Formula	Space group	Functional	Widening of HSE06's gap by G0W0 [eV]
CaWO₄	P2/c, monoclinic	derived from G0W0@HSE06	1.03
ZnAlSbTe	P3m1, trigonal	derived from G0W0@HSE06	0.32
InAlN₂	Pna2₁, orthorhombic	derived from G0W0@HSE06	0.60
alpha-Hg₃S₂Cl₂	-	derived from G0W0@HSE06	0.74